Simulation summary

crystal & symmetry & theory & remark & result \\
\hline
Li8MgNi & P4mm, #99 & r²SCAN & the magnetic order is undecided & maximum local magnetic moment 0.18 μB; spontaneous magnetization 0.00 T; absolute spin polarisation at the Fermi level 1 %; energy gain of the FM state over the most stable alternative spin configuration 1.6 meV per magnetic atom \\
Ba35GdInGe15O4 & Pm & r²SCAN & - & maximum local magnetic moment 7.20 μB; spontaneous magnetization 0.00 T; energy gain of the FM state over the most stable alternative spin configuration -1 meV per magnetic atom \\
Ir5Mn5PdRhV & I4mm, #107 & r²SCAN & - & maximum local magnetic moment 3.81 μB; spontaneous magnetization 0.00 T; absolute spin polarisation at the Fermi level 0.00 %; energy gain of the FM state over the most stable alternative spin configuration -184 meV per magnetic atom \\
Ba5Mn5O48S12Tl2 & P1, #1 & r2SCAN+U & the magnetic order is undecided & maximum local magnetic moment 4.29 μB; spontaneous magnetization 0.06 T; energy gain of the FM state over the most stable alternative spin configuration -1 meV per magnetic atom \\
Ba4Mn4MoO28P7 & P1, #1 & r2SCAN+U & the magnetic order is undecided & maximum local magnetic moment 4.22 μB; spontaneous magnetization 0.02 T; energy gain of the FM state over the most stable alternative spin configuration -3 meV per magnetic atom \\
BaKPd6 & P-6m2, #187 & r²SCAN & the magnetic order is undecided & maximum local magnetic moment 0.19 μB; spontaneous magnetization 0.01 T; absolute spin polarisation at the Fermi level 3 %; energy gain of the FM state over the most stable alternative spin configuration 0.0 meV per magnetic atom \\
Al22GdO34 & P-1, #2 & r²SCAN & - & maximum local magnetic moment 7.13 μB; spontaneous magnetization 0.00 T; energy gain of the FM state over the most stable alternative spin configuration -28 meV per magnetic atom \\
Al2LiSc5 & P4/mmm, #123 & r²SCAN & - & maximum local magnetic moment 0.36 μB; spontaneous magnetization 0.00 T; absolute spin polarisation at the Fermi level 0.00 %; energy gain of the FM state over the most stable alternative spin configuration -10 meV per magnetic atom \\
Ba15O19Ru3 & Pmmm, #47 & r²SCAN & the magnetic order is undecided & maximum local magnetic moment 1.34 μB; spontaneous magnetization 0.10 T; absolute spin polarisation at the Fermi level 100 %; energy gain of the FM state over the most stable alternative spin configuration 0.7 meV per magnetic atom \\
Cd12CuGdHg2S16 & I-42m, #121 & r2SCANh & - & maximum local magnetic moment 6.99 μB; spontaneous magnetization 0.10 T \\
Al3MnTa2 & R-3m, #166 & r²SCAN & - & maximum local magnetic moment 2.91 μB; spontaneous magnetization 0.00 T; absolute spin polarisation at the Fermi level 0.00 %; energy gain of the FM state over the most stable alternative spin configuration -13 meV per magnetic atom \\
Al5NiO9 & Cc, #9 & r2SCAN+U & the magnetic order is undecided & maximum local magnetic moment 1.04 μB; spontaneous magnetization 0.09 T; energy gain of the FM state over the most stable alternative spin configuration 1 meV per magnetic atom \\
As7Ba8Cu3NaO32S & Pm, #6 & r2SCAN+U & the magnetic order is undecided & maximum local magnetic moment 0.71 μB; spontaneous magnetization 0.01 T; energy gain of the FM state over the most stable alternative spin configuration -6 meV per magnetic atom \\
MnOsRuSn & F-43m, #216 & r²SCAN & - & maximum local magnetic moment 3.54 μB; spontaneous magnetization 0.00 T; absolute spin polarisation at the Fermi level 0.00 %; energy gain of the FM state over the most stable alternative spin configuration -87 meV per magnetic atom \\
Ni6Pt5Ru & P4/mmm, #123 & r²SCAN & the magnetic order is undecided & maximum local magnetic moment 0.95 μB; spontaneous magnetization 0.37 T; absolute spin polarisation at the Fermi level 48 %; energy gain of the FM state over the most stable alternative spin configuration 3 meV per magnetic atom \\
Cr8Se13 & P-1 & r²SCAN & - & maximum local magnetic moment 3.00 μB; spontaneous magnetization 0.60 T; absolute spin polarisation at the Fermi level 84 %; energy gain of the FM state over the most stable alternative spin configuration 7 meV per magnetic atom \\